First-principles data

Si3Ge3N8 [Pm], In substituting for Ge (site 2 of 3), 1 in 6 by DFT-HSE06 => calculated maximum bandgap in the neighbourhood of the Fermi energy 3.609 eV, calculated E_gap (HOMO-LUMO) 0.000 eV